compound  symmetry  theory  result
CuAl$_6$Si$_2$  P-62m  r2SCAN meta-GGA  interband ε$_2$ at 0.5 eV 141; interband ε$_2$ at 0.75 eV 101; interband ε$_2$ at 1 eV 67; interband ε$_2$ at 1.25 eV 59; interband ε$_2$ at 1.5 eV 51; interband ε$_2$ at 2 eV 44
Cu$_8$Au$_2$Ge  C2/m  r2SCAN meta-GGA  optical absorption per unit volume of a small spherical particle in water between 400 and 700 nm 21 μm²/μm³; optical absorption per unit volume of a small spherical particle in water between 700 and 1350 nm 3.3 μm²/μm³